Simulation summary

1. C₂NTaTi₂ [P3̄m1], (101̄0) slab, 8.0 Å thick layer: N12 (remark: doubtful: it includes the strain energy of another functional's geometry) surface energy σ 3.59 J/m^2
2. V-Mn-Ga compound VMnGa [I4mm], (110) slab, 12.6 Å thick layer: DFT-HSE06 (remark: doubtful: it includes the strain energy of another functional's geometry) surface energy σ 1.75 J/m^2
3. Mg-Sc-Au compound MgSc₂Au₂ [P4/mbm], (100) slab, 19.1 Å thick layer: PET-OMat-S (machine-learned potential) surface energy σ 1.33 J/m^2
4. V₇Si (vanadium silicide) [I4/mmm], (100) slab, 10.5 Å thick layer: MACE-MPA-0 (machine-learned potential) surface energy σ 2.37 J/m^2